Simulation summary

formula	symmetry	theory	remark	top optical phonon [cm⁻¹]
BaAuAl2Ge	I4mm	PET-MAD-S 1.6 (machine-learned potential)	without LO-TO splitting	287
AsSeCl	P6_3mc, no. 186	LDA	without LO-TO splitting	294
BaI4	P-1	GGA-PBEsol	without LO-TO splitting	154
Ir-Ga-Al compound IrGaAl4	I4_1/amd, no. 141	GGA-PBEsol	without LO-TO splitting	368